c-Si, interstitial Re (Reᵢ), charge -1, spin 1, about Td symmetry, nucleus: Si with 4 Si at 2.35 to 2.38 Å and 1 Re at 2.71 Å, 2.71 Å from the atom with the most spin, mean of 6 alike by PBEsol on HSE06 geometries (remark: sensitive to the k-mesh; rough, as it's sensitive to the k-mesh; the isotropic part lacks core polarization) => ²⁹Si a_iso 3.03 MHz, A_dip(²⁹Si) (A∥ = A_iso + 2A_dip) -0.12 MHz